First-principles data

Formula; Symmetry; Case; Functional; Remark; Result
YMg7C8N16; C2/m; close pair; HSE; doubtful: it includes the strain energy of another functional's geometry; pair binding energy (negative = bound) -0.984 eV
MgSc2Ru4Al; P4/mmm; -; HSE; -; DOS within ~0.4 eV of EF 0.673 states/eV per atom
RbPtF6; R-3m; -; r²SCAN; -; cell volume per atom 16.0 Å³/atom
Hf3Se2; I4/mmm; -; rVV10; -; lowest q = 0 optical phonon frequency ν_opt (minus sign if imaginary) 70.12 cm⁻¹
Sr5Ga5Bi; P-6m2; V_Sr^{×} defect (14-fold site), 33-site supercell; r²SCAN; -; "mean radial displacement of the defect's first coordination shell (positive outward) -0.130 Å; largest displacement of a host atom 0.703 Å"
Co7Ge; Pmm2; V_Ge^{×} defect, 32-site supercell; GGA-PBEsol; -; "DOS within ~0.4 eV of EF 1.098 states/eV per atom; spin polarization near EF -54.69 %; M_tot per cell 41.64 μ_B; highest spin magnetic moment among all atomic sites 1.627 μ_B"
Hf2SSe3; Pmn2_1; two-dimensional structure, N = 3 layers; rVV10; -; hole conductivity effective mass (directional harmonic mean) 0.197 m_e
TaWMo2C4; P3m1; B_C defect (next to 3 Ta and 3 W), 1 out of 16; HSE; -; DOS within ~0.4 eV of EF 0.292 states/eV per atom